formula, symmetry, system, method, longest Ta bond length in the first coordination shell [angstrom], lattice strain perpendicular to the (001) planes [%]
ZrTa5B6, C2/m, +2% biaxial strain in the (001) plane, r²SCAN, 2.358, -1.221